Calculated properties

- titanium-doped HfO₂, orthorhombic, space group Pbcn (No. 60), 6.25% cation-site doping, polar-phase (001) in-plane lattice, ε∥ = -3%, this phase in its lowest-energy epitaxial orientation, single quasirandom Hf₃₀Ti₂O₆₄ supercell: HSE06 on r2SCAN+rVV10 geometries (remark: not checked against measurements) ΔE relative to the polar Pca2_1 film -107.0 meV per formula unit
- polar orthorhombic (Pca21) HfO2 with Ba on 3.12% of the cation sites and compensating vacancies on 1.56% of the O sites, clamped to the polar phase's (001) plane at -1% biaxial strain, in its own lowest orientation, one quasi-random Hf31BaO63 cell: HSE06 on r2SCAN+rVV10 geometries (remark: not checked against measurements) ΔE relative to the polar Pca2_1 film 0.0 meV per formula unit
- P21/c ZrO₂ with 6.25% of the cations replaced by Y, charge-balanced by O vacancies at 1.56% site concentration, polar-phase (001) in-plane lattice, ε∥ = -1%, this phase in its lowest-energy epitaxial orientation, single quasirandom Zr₃₀Y₂O₆₃ supercell: r2SCAN+rVV10 (remark: not checked against measurements) ΔE relative to the polar Pca2_1 film -13.3 meV per formula unit
- orthorhombic antipolar Hf₀.₅Zr₀.₅O₂ (space group No. 61, Pbca) containing gadolinium on 6.25% of its cation sites and charge-balancing oxygen vacancies on 1.56% of its O sites, polar-phase (001) in-plane lattice, ε∥ = -3%, this phase in its lowest-energy epitaxial orientation, single quasirandom Hf₁₅Zr₁₅Gd₂O₆₃ supercell: GGA-PBEsol (remark: not checked against measurements) ΔE relative to the polar Pca2_1 film -78.9 meV per formula unit
- Mg-substituted polar orthorhombic ZrO₂ with Mg on 3.12% of cation sites and 1.56% of the O sites vacant to compensate it, polar-phase (001) in-plane lattice, ε∥ = 0%, this phase in its lowest-energy epitaxial orientation, single quasirandom Zr₃₁MgO₆₃ supercell: HSE06 on r2SCAN+rVV10 geometries (remark: not checked against measurements) ΔE relative to the polar Pca2_1 film 0.0 meV per formula unit
- tetragonal (P42/nmc) HfO2 with Al on 6.25% of the cation sites and compensating vacancies on 1.56% of the O sites, clamped to the polar phase's (001) plane at -2% biaxial strain, in its own lowest orientation, one quasi-random Hf30Al2O63 cell: r2SCAN+rVV10 (remark: this method missed its lab check; the tetragonal cell is distorted, and is tetragonal only on average) ΔE relative to the polar Pca2_1 film 16.1 meV per formula unit
- P21/c ZrO₂ with 6.25% of the cations replaced by Al, charge-balanced by O vacancies at 1.56% site concentration, polar-phase (001) in-plane lattice, ε∥ = +2%, this phase in its lowest-energy epitaxial orientation, single quasirandom Zr₃₀Al₂O₆₃ supercell: r2SCAN+rVV10 (remark: not checked against measurements; the polar phase is strongly distorted) ΔE relative to the polar Pca2_1 film -56.8 meV per formula unit
- monoclinic (P21/c) ZrO2 with Ca on 3.12% of the cation sites and compensating vacancies on 1.56% of the O sites, clamped to the polar phase's (001) plane at -1% biaxial strain, in its own lowest orientation, one quasi-random Zr31CaO63 cell: GGA-PBEsol (remark: not checked against measurements) ΔE relative to the polar Pca2_1 film -36.2 meV per formula unit
- antipolar orthorhombic (Pbca) HfO2, clamped to the polar phase's (011) plane at -1% biaxial strain, in its own lowest orientation: r2SCAN+rVV10 (remark: not checked against measurements) ΔE relative to the polar Pca2_1 film -22.5 meV per formula unit
- Mg-substituted polar orthorhombic Hf₀.₅Zr₀.₅O₂ with Mg on 3.12% of cation sites and 1.56% of the O sites vacant to compensate it, polar-phase (111) in-plane lattice, ε∥ = +1%, this phase in its lowest-energy epitaxial orientation, single quasirandom Zr₁₆Hf₁₅MgO₆₃ supercell: r2SCAN+rVV10 (remark: not checked against measurements) ΔE relative to the polar Pca2_1 film 0.0 meV per formula unit
- polar orthorhombic (Pca21) ZrO2 with Sr on 3.12% of the cation sites and compensating vacancies on 1.56% of the O sites, clamped to the polar phase's (001) plane at -2% biaxial strain, in its own lowest orientation, one quasi-random Zr31SrO63 cell: r2SCAN+rVV10 (remark: not checked against measurements) ΔE relative to the polar Pca2_1 film -23.6 meV per formula unit
- monoclinic (P21/c) HfO2 with Sr on 3.12% of the cation sites and compensating vacancies on 1.56% of the O sites, clamped to the polar phase's (111) plane at +1% biaxial strain, in its own lowest orientation, one quasi-random Hf31SrO63 cell: r2SCAN+rVV10 (remark: not checked against measurements) ΔE relative to the polar Pca2_1 film 30.4 meV per formula unit
- silicon-doped ZrO₂ in the polar Pca2_1 phase, Si on 6.25% of cation sites, polar-phase (111) in-plane lattice, ε∥ = -2%, this phase in its lowest-energy epitaxial orientation, single quasirandom Zr₃₀Si₂O₆₄ supercell: r2SCAN+rVV10 (remark: not checked against measurements; the polar phase is strongly distorted; the best-oriented polar phase is strongly distorted) ΔE relative to the polar Pca2_1 film 0.0 meV per formula unit
- polar orthorhombic (Pca21) HfO2 with Mg on 3.12% of the cation sites and compensating vacancies on 1.56% of the O sites, clamped to the polar phase's (001) plane at +3% biaxial strain, in its own lowest orientation, one quasi-random Hf31MgO63 cell: r2SCAN+rVV10 (remark: not checked against measurements) ΔE relative to the polar Pca2_1 film -26.4 meV per formula unit
- antipolar orthorhombic (Pbca) Hf0.5Zr0.5O2 with Ti on 6.25% of the cation sites, clamped to the polar phase's (001) plane at -2% biaxial strain, in its own lowest orientation, one quasi-random Hf15Zr15Ti2O64 cell: LDA (remark: not checked against measurements) ΔE relative to the polar Pca2_1 film -42.7 meV per formula unit
- Y-substituted polar orthorhombic Hf₀.₅Zr₀.₅O₂ with Y on 6.25% of cation sites and 1.56% of the O sites vacant to compensate it, polar-phase (111) in-plane lattice, ε∥ = 0%, this phase in its lowest-energy epitaxial orientation, single quasirandom Hf₁₅Zr₁₅Y₂O₆₃ supercell: LDA (remark: not checked against measurements) ΔE relative to the polar Pca2_1 film 0.0 meV per formula unit